Formula  Symmetry  System  Theory  Remark  Result
β-Ga2Se3  Cc  (010) surface, 5.8 Å film  optB88-vdW  -  ionization energy 5.65 eV
ordered MoAs0.5P0.5  Pmn2_1  (100) facet, 4.9 Å thick film  WC  doubtful: it includes the strain energy of another functional's geometry  E_surf 2.01 J/m2
IrPd2NiGe2  P-4m2  (001) facet, 19.3 Å thick film  DFT-PBE  -  work function φ 4.67 eV
ordered AlP0.5As0.25Sb0.25  Pm  -  PET-OMat-S+D3(BJ) (machine-learned potential)  -  E_f -0.35 eV per atom